Task: estimate the HSE06-D3(BJ)//r2SCAN+rVV10 result for the reaction N-SiH3* + N2H4 → N-SiH2(NHNH2)* + H2 (co-reactant's ligand exchange; following N-H* + SiH3(NiPr2) → N-SiH3* + HNiPr2; the grafted Si is bonded to one NH of the surface) on β-Si3N4(0001) terminated with 6.0 NH2 and 6.0 NH groups per nm² (simulation box cross-sectional area: 1.50 nm2) (remark: r2SCAN+rVV10 missed its lab check on barriers; a higher saddle may lie on the way; the saddle covers only a later part of the step).
Answer: energy barrier relative to the adsorbed reactants 1.34 eV and energy of the activated complex with the isolated reactants taken as zero 0.91 eV

Q: What does optB86b-vdW on r2SCAN geometries give for vanadium diffusion via vacancies in AlMo3 [Pm-3n, no. 223] (Mo sublattice, paired with V_Mo, rich limits at the elemental references or the onset of spontaneous vacancy formation, other compounds not considered) (remark: the same calculation in r2SCAN missed its lab check; an upper bound; diffusion in real samples may be far faster)?
A: The diffusion activation energy at the equilibrium vacancy concentration under Mo-rich conditions is 6.35 eV and the diffusion activation energy at the equilibrium vacancy concentration under Al-rich conditions is 6.05 eV.

Q: What does HSE06 on r2SCAN geometries give for an O atom (bonded to 2 In and 2 Zn; 3.33 Å from the defect) at an O vacancy with one H 3.7 Å away (charge -1; as H on metal; the missing O was bonded to 4 Zn; the metals nearest to the vacant site are Zn at 1.3 Å, Zn at 1.7 Å, Zn at 1.7 Å, Zn at 2.8 Å and In at 3.3 Å) in amorphous In-Zn oxide (In:Zn = 1:3) (remark: such values missed their lab check; a learned potential made the glass; it may ionize in a larger cell; metals trap two of the electrons, and in HSE06 such forms are almost never as stable as charge +1; includes a lasting rearrangement of the glass)?
A: The oxygen-17 quadrupolar coupling C_Q is 2.16 MHz.

Task: estimate the rev-vdW-DF2//r2SCAN+rVV10 result for the ligand transfer F* + Al(C2H5)3 → C2H5* + AlF(C2H5)2, which hands C2H5 to a top Al atom (originally bonded to 2 O and 2 F) on fluorinated α-Al2O3(0001), with 10.2 F per nm² (1.37 nm² cell) (remark: r2SCAN+rVV10 missed its lab check on barriers; a higher saddle may lie on the way; a more strongly bound state lies off this path; the starting site has a lower form).
Answer: effective barrier including desorption, defined as the largest rise from any state to a later state 0.92 eV

Q: What does ωB97M-V//ωB97X-D3(BJ) give for the gas-phase oxidative addition IrH(CO)3 + CH4 → IrH2(CH3)(CO)3 (remark: this method missed its lab check on transition metals' reaction enthalpies)?
A: The H(products) − H(reactants) at 298 K is -1.8 kJ/mol, the ΔGr at 1 bar and 100 °C is 51.2 kJ/mol, the ΔGr at 1 bar and 200 °C is 65.8 kJ/mol, the ΔGr at 1 bar and 300 °C is 80.2 kJ/mol and the ΔGr at 1 bar and 400 °C is 94.5 kJ/mol.

Q: What does r2SCAN+rVV10 give for a free-standing Hf0.5Zr0.5O2 slab (parent phase: polar orthorhombic Pca21, orientation: (010), cation layers: 6) (polar c axis, layer-by-layer Hf/Zr ordering, 3 adsorbed H2O per face per 27 Å² surface unit cell) (remark: not checked against measurements; some molecules are loosely bound and turn easily; sensitive to the arrangement of H)?
A: The average bond length d_avg of O coordinated to 4 metal atoms at the surface with higher E_vac is 2.17 angstrom, the mean QTAIM charge of O coordinated by 4 cations at the surface with the higher vacuum level is -1.34 e, the ⟨d(OH–cation)⟩ for OH bound to 1 cation (higher-vacuum-level surface) is 2.02 angstrom, the average Bader charge q(OH) at sites with 1 nearest-neighbour cation on the face of higher vacuum level is -0.66 e, the mean bond distance of OH bridging 2 cations on the side with the higher vacuum level is 2.15 angstrom and the average Bader charge q(OH) at sites with 2 nearest-neighbour cations on the face of higher vacuum level is -0.68 e.

Q: What does r2SCAN+rVV10 give for the band of the bend of OH bonded to Si (mixed with the Si-O stretch of OH bonded to Si; the lower in wavenumber of 2 such; 3 modes per cell) at the reacting site after the step O-H* + HfCl4 → O-HfCl3* + HCl on a-SiO2 (4.1 OH/nm²) (computational cell 1.5 nm² in area) (remark: such values missed their lab check in r2SCAN+rVV10; one small patch, and a learned potential made the glass; the product may have lower forms)?
A: The min. harmonic freq. in the band is 871 cm^-1, the maximum harmonic wavenumber among the band's modes is 899 cm^-1, the harmonic frequency (E ⊥ surface) is 890 cm^-1 and the harmonic wavenumber for an electric field parallel to the surface is 882 cm^-1.

Task: estimate the HSE06 ΔSCF on r2SCAN geometries result for a lithium-on-gallium substitution next to a lithium-on-gallium substitution in β-Ga2O3 (charge 0, on the Ga site with 4 O at 1.84 to 1.87 Å, atom: O with 1 Li at 1.85 Å and 2 Ga at 1.87 Å, 1.8 Å from the defect) (remark: such values missed their lab check).
Answer: ΔEB(O 1s) relative to the same site in the perfect lattice -1.29 eV and O 1s BE shift referenced to the mean over O sites in the pristine host -1.52 eV

Task: estimate the LAK on r2SCAN geometries result for an O atom (of a hydroxyl; neighbours Ga at 1.87 Å (which has 4 O), Zn at 2.00 Å (4 O); H at 0.966 Å; 0.97 Å from the defect) at interstitial H (charge +1; as a hydroxyl; nearest metals Ga at 2.4 Å, Zn at 2.6 Å, Ga at 3.2 Å, Zn at 3.4 Å and Zn at 3.6 Å) in gallium zinc oxide (amorphous, 1 Ga per 1 Zn) (remark: such values missed their lab check; a learned potential made the glass; includes a lasting rearrangement of the glass; the sign means little, as η is near 1).
Answer: oxygen-17 quadrupolar coupling C_Q 6.90 MHz and asymmetry ηQ of the quadrupole coupling tensor 0.97

Task: estimate the r2SCAN+rVV10//rev-vdW-DF2 result for the reaction RuCp2* → Ru(Cp)* + (Cp)* on Al-terminated RuAl(100) precovered with 6.2 CH3 per nm² (slab area 1.61 × 10⁻¹⁴ cm² per cell) (remark: the same calculation in rev-vdW-DF2 missed its lab check on clean surfaces' barriers; the saddle has no imaginary mode on a rigid slab; a lower path may have been missed; DFT didn't follow the whole path).
Answer: forward barrier Ea,fwd, referenced to the adsorbed reactant 2.44 eV and transition-state energy relative to the gas-phase reactant 1.62 eV

Task: estimate the hybrid DFT (HSE06) result for a Ga vacancy with added 2 H near the interface of Al2O3 on As-terminated In0.5Ga0.5As(001) (top interface Al2O3/In0.5Ga0.5As(001) with As termination, no. 1, 5.4 Å on the In0.5Ga0.5As side) (remark: one site in one model).
Answer: total spin magnetisation in charge state +1 0.00 μ_B

Q: What does DFT (LDA) give for SrZrO3 (perovskite, 8 f.u.) with Zr-for-Sr substitution (×1) and Sr vacancy (×1) (lowest-total-energy arrangement found, relaxed lattice and positions, Pmm2, c ≥ b ≥ a pseudocubic, uniform single domain at 0 K, cell held fixed) (remark: the same calculation in r2SCAN+rVV10 missed its lab check; the cell is polar, so this may be a frozen ferroelectric's response)?
A: The mean static dielectric constant ε0 is 36.5, the static κ along the a axis is 52.6, the static relative permittivity along the b axis is 29.6 and the static permittivity parallel to the c axis is 27.4.

Q: What does CCSD(T) with a fixed core hole on r2SCAN+rVV10 geometries give for a Cl atom (bonded to 3 F) of gaseous chlorine trifluoride (ClF3) (isolated molecule)?
A: The Cl 2p3/2 BE shift (reference: Cl attached to H in HCl vapor) is 5.47 eV.

Task: estimate the harmonic transition-state theory on r2SCAN+rVV10//rev-vdW-DF2 result for the reaction C2H2* → 2 CH* on Al/Co-terminated CoAl(110) precovered with 4.4 CO per nm² (0.91 nm² cell) (remark: the same calculation in rev-vdW-DF2 missed its lab check on clean surfaces' barriers; the slab's lower magnetic state isn't used).
Answer: log10 of the backward rate constant in site⁻¹ s⁻¹ at 300 °C and unit coverages 2.3

Q: What does PBEsol on HSE06 geometries give for a fluorine-on-oxygen substitution next to a fluorine-on-oxygen substitution in rutile TiO2 [P42/mnm, no. 136] (charge 0, spin 1, about C2 symmetry, nucleus: O with 3 Ti at 1.87 to 2.03 Å, 2.03 Å from the atom with the most spin, mean of 2 alike)?
A: The isotropic ¹⁷O hyperfine constant A_iso is 1.88 MHz, the ¹⁷O anisotropic hfi parameter (A∥ − a)/2 is -0.92 MHz and the Voronoi spin population of the atom is 0.011 electrons.

Task: estimate the PBEsol on HSE06 geometries result for Mo on Al's site in wurtzite AlN [P63mc] (charge 0, spin 1/2, about Cs symmetry, nucleus: N with 3 Al at 1.87 to 1.89 Å and 1 Mo at 1.98 Å, 1.98 Å from the atom with the most spin, mean of 2 alike) (remark: the ground state is unsure).
Answer: isotropic ¹⁴N hfcc -1.66 MHz, dipolar hyperfine coupling T of ¹⁴N (A∥ = A_iso + 2T) 2.68 MHz and Voronoi spin population of the atom 0.059 electrons

Task: estimate the r2SCAN+rVV10 result for a parallel bilayer of CdI2-type PbBr2 sliding from AbC AbC to AbC BcA stacking (sites lettered from the bottom, anions in capitals).
Answer: lattice constant (fixed at the monolayer value) 4.375 angstrom

Task: estimate the optB88-vdW//rev-vdW-DF2 result for a COD overlayer on Rh(100) (1.16 nm² cell, cod: 1,5-cyclooctadiene) (remark: not checked against measurements; lies above a mixture of thinner and denser layers in rev-vdW-DF2).
Answer: average binding energy per adsorbate at 2.6 per nm², with negative meaning bound -1.91 eV

Task: estimate the ωB97M-V/C-PCM//B3LYP-D4 result for the Si(NHSiH3)2F-NHSiH3 + HCl reaction in water (Si–N bond breaking, silicon nitride cluster model) (3 extra explicit H2O, [preassociated etchant] = 1 M, associative mechanism) (remark: this method missed its lab check; the change with temperature is unreliable; ωB97M-V's Si-N barriers are far below those from measured etch rates).
Answer: log₁₀(k_TST/s⁻¹) per bond (80 °C, [preassociated etchant] = 1 M) 4.6

Q: What does ωB97X-D3(BJ) give for the reactant complex of the gas-phase insertion Pt(MeCp)(CH3)3 + SiHCl → Pt(SiHClCH3)(MeCp)(CH3)2 (2S+1 = 1)?
A: The Pt–C separation for the bond that undergoes scission in the reaction is 2.07 angstrom, the MBO of the Pt–C bond that breaks in the reaction is 0.93, the r_Pt–Si (bond formed during the reaction) is 2.95 angstrom, the MBO of the Pt–Si bond that forms in the reaction is 0.21, the r_Si–C (bond formed during the reaction) is 2.88 angstrom and the MBO of the Si–C bond that forms in the reaction is 0.08.

Task: estimate the DD-PBE0 on HSE06 geometries result for a lanthanum-on-hafnium substitution next to a silicon antisite on the hafnium site in hafnon (HfSiO4) (defect charge -2, electron spin 1/2, point symmetry ~C1).
Answer: total spin population on the Hf atoms 0.01 electrons, total spin population on the La atoms 0.00 electrons, total spin population on the O atoms 0.35 electrons and total spin population on the Si atoms 0.64 electrons

Task: estimate the LC-ωPBE-D3(BJ)/SMD//B3LYP-D4 result for the aqueous cleavage of the Si-H bond of Si(SiH3)(SnH3)(OH)-H (a cluster model of SiGeSn) by F⁻ (3 further explicit waters, etchant at 1 mol/L, associative path) (remark: this method missed its lab check; the change with temperature is unreliable).
Answer: log10 of the Eyring rate constant per bond (s⁻¹) at 80 °C and 1 M etchant -2.9

Task: estimate the HSE06 on r2SCAN geometries result for an O atom (bonded to 4 Ga; to 3 Ga without the defect; 3.50 Å from the defect) at an O vacancy (charge +2; the missing O was bonded to 3 Ga; nearest metals Ga at 1.9 Å, Ga at 1.9 Å, Ga at 2.1 Å, Ga at 3.2 Å and Zn at 3.5 Å) in gallium zinc oxide (amorphous, 2 Ga per 1 Zn) (remark: such values missed their lab check; a learned potential made the glass; includes a lasting rearrangement of the glass).
Answer: oxygen-17 quadrupolar coupling C_Q 3.68 MHz

Task: estimate the DFT (PBEsol) result for a calcium interstitial defect in GaP (in the most stable geometry along its diffusion pathway) (remark: not checked against measurements).
Answer: isotropic elastic dipole in charge state +2 with the Fermi level at the VBM (positive for lattice expansion) 14.0 eV

Task: estimate the DFT (r2SCAN) result for As on Si's site next to interstitial N in 4H-SiC [P63mc] (4H polytype, charge +1, C1 symmetry, local vibrational mode: the 4th highest of 4, in a phonon gap).
Answer: squared amplitude of the normalized mass-weighted eigenvector on a Si atom 1.72 Å from the defect N 0.16, squared amplitude of the normalized mass-weighted eigenvector on a Si atom 1.70 Å from the defect N 0.16, kinetic energy distribution (KED) fraction for the N atom in the defect 0.15, squared amplitude of the normalized mass-weighted eigenvector on a C atom 1.35 Å from the defect N 0.14 and mode KE fraction on one nearby C 0.08

Q: What does r2SCAN+rVV10 + harmonic transition-state theory give for an O dangling bond with two Al back bonds close to the interface of amorphous Al2O3 on monolayer WSe2 (1.3 Å into the amorphous Al2O3 from interface 1, total charge 0, reaction: O-H → bare O + H on a nearby anion) (remark: one path at one site in one model; may include a change elsewhere in the stack; only H's modes are counted; no tunnelling; not checked against measurements)?
A: The KIE (kH/kD) of the forward reaction at 125 °C is 3.9, the KIE (kH/kD) of the forward reaction at 400 °C is 2.5, the reverse H/D kinetic isotope effect at 125 °C is 4.0 and the reverse H/D kinetic isotope effect at 400 °C is 2.5.

Q: What does PBEsol ΔSCF on r2SCAN+rVV10 geometries give for a surface Hf atom (bonded to 4 F and 4 O; 2.2 Å below the adsorbate-free surface's top heavy atom; one of 2 alike) beside reacted SF4 (split into F3S (with no bond to the surface) and F (on Hf)) on fluorinated (-111) surface of monoclinic HfO2 with 18.3 F atoms per nm² (surface coverage 0.76 nm⁻²) (remark: its lab check passed, but had no case like this; the surface is metastable, as it has a lower form; its calibration, in a metal, may not carry over; other products may be lower; less sure for a transition metal in a compound)?
A: The Hf 4f7/2 binding energy (referenced to the vacuum level of the adsorbate-free surface, calibrated to one measured line) is 24.22 eV.

Q: What does ωB97M-V//ωB97X-D3(BJ) give for gaseous TiF4(NCMe) (name: (acetonitrile)tetrafluorotitanium) (remark: not checked against measurements; unsure, as CCSD(T) disagrees)?
A: The vertical ionization energy is 13.26 eV.

Q: What does optB86b-vdW give for a bilayer of GaSe-type Ga2SSe (S-Ga-Ga-Se from the bottom) on HfS2 midway between AbC AccA and AbC BaaB stacking (site letters run upward, cations lowercase and anions uppercase, layers constrained to equal in-plane lattice constants) (remark: not checked against measurements; sensitive to the choice of valence shells)?
A: The energy relative to AbC AccA stacking is 17.82 meV per unit cell and the interlayer distance between facing atomic planes is 3.163 angstrom.

Q: What does RPBE on r2SCAN geometries give for a bismuth-on-tantalum substitution in Ta4N5 [I4/m, no. 87] (remark: not checked against measurements)?
A: The Bi impurity formation energy, referenced to bulk Bi and bulk Ta is 7.28 eV.

Q: What does r2SCAN ΔSCF on r2SCAN+rVV10 geometries give for a C atom (bonded to 3 H and Si; one of 3 alike) of intact adsorbed SiMe3(OH) on bare Si(100) in the p(2×2) buckled-dimer reconstruction (surface coverage 0.85 nm⁻²) (remark: not checked against measurements; at best metastable, as a reacted form is lower)?
A: The core-level C 1s binding-energy shift (relative to C bonded to 3 H and Si in gaseous SiMe3(OH)) is -0.08 eV.

Task: estimate the r2SCAN+rVV10//rev-vdW-DF2 result for the reaction NH3* + I* → NH2* + HI* on Mo(321) precovered with 6.3 I per nm² (1.11 nm² cell) (remark: the same calculation in rev-vdW-DF2 missed its lab check on clean surfaces' barriers).
Answer: activation energy Ea (reference: reactants adsorbed separately) 2.04 eV and change in apparent activation energy relative to the clean surface, both measured from the gas phase 1.59 eV